free-standing (111) slab of cubic (Fm-3m) ZrO2 with 5 cation layers, with 2 H2O taken up on each face per 45 Å² cell | r2SCAN+rVV10 (remark: not checked against measurements; the film left that phase as it relaxed, and what it became depends on the search; sensitive to the arrangement of H) | average bond length d_avg of O coordinated to 3 metal atoms at the surface with lower E_vac: 2.16 angstrom | mean Bader (AIM) charge per O atom bonded to 3 cations at the face whose vacuum level lies lower: -1.33 e | average bond length d_avg of O coordinated to 4 metal atoms at the surface with lower E_vac: 2.25 angstrom | mean Bader (AIM) charge per O atom bonded to 4 cations at the face whose vacuum level lies lower: -1.34 e | mean bond length of OH with 1 nearest-neighbour cation at the face of lower vacuum energy: 2.05 angstrom | mean Bader charge on OH coordinated to 1 cation on the lower-vacuum-level side: -0.67 e